| Compound | Space group | Functional | Remark | ΔEf [eV atom⁻¹] |
|---|---|---|---|---|
| Ca2Al3As3 | P4mm | PBEsol | - | -0.45 |
| HfVO4 | Pmn21 | revTPSS | doubtful: it includes the strain energy of another functional's geometry | -2.83 |